C4H9P7 in P21/m by HSE06+D3(BJ) -> atomic volume 14 Å^3/atom